First-principles data

[rev-vdW-DF2] bare Ag(111), ordered monolayer of the phosphonic acid C7H9O3P (R-PO(OH)2 → RPO3H* + ½ H2, R = benzyl), 3.97 molecules per nm², 2 per cell: average number of bonds formed with the substrate = 3 per molecule, mean d(O_mol–Ag_surf) = 2.40 Å
[rev-vdW-DF2] bare Ir(111), ordered monolayer of the phosphonic acid C7H9O3P (R-PO(OH)2 → RPO3H* + ½ H2, R = benzyl), 5.24 molecules per nm², 2 per cell: average number of bonds formed with the substrate = 2 per molecule, mean d(O_mol–Ir_surf) = 2.15 Å